When Y2Cu2O5 (Pna21) is calculated with r²SCAN, the bulk modulus K is 130 GPa.

When Hg3AsSe4I (P63mc) is calculated with r2SCAN+rVV10, the shear elastic modulus is 13.9 GPa, the modulus of elasticity is 35.7 GPa, the transverse contraction ratio is 0.28, the theoretical density is 7.16 g/cm³, the bulk modulus B is 23.3 GPa and the universal anisotropy index A^U is 1.2.

We ran r²SCAN on ZrAuGa (F-43m) and found that its me* (DOS) is 1.3 m_e, its electron effective density of states (Nc) at 300 K is 3.6e+19 cm⁻³, its E_CB2 − E_CB1 is 0.97 eV, its hole effective mass mh* is 1.2 m_e, its density-of-states mass md* for holes is 5.2 m_e and its effective density of states for holes at T = 300 K is 3e+20 cm⁻³.

We ran r²SCAN on Ca3Ga4Al7 (C2/m) and found that its shear elastic modulus is 41.7 GPa, its modulus of elasticity is 103 GPa, its transverse contraction ratio is 0.23, its theoretical density is 3.58 g/cm³, its bulk modulus B is 64.4 GPa and its universal anisotropy index A^U is 0.22.

When C6H3Ag2ClO4S (P21/c) is calculated with r2SCAN+rVV10, the calculated lowest direct bandgap is 2.14 eV.

When MgMnVS4 (Imm2) is calculated with r²SCAN, the Mn 3d projected DOS at the Fermi level (states/eV per Mn atom) is 0.45, the V 3d projected DOS at the Fermi level (states/eV per V atom) is 0.88 and the S 3p projected DOS at the Fermi level (states/eV per S atom) is 0.28.

We ran r2SCAN+rVV10 on Rb3Ag2HgCl9 (P-3m1) and found that its Re(ε) at 633 nm is 0.51 and its Im(ε) at 633 nm is 0.56.

We ran r²SCAN on Pt2PdSi (Cmcm) and found that its maximum ρλ over the transport axes is 13.1 ×10⁻¹⁶ Ω m².